DFT results

With r2SCAN, we obtain for YPdCuZn (R3m) a colour parameter L* of 80, a redness (a*) of 6, a b* (CIELAB color) of 13 and a CIE 1976 a,b chroma of 14.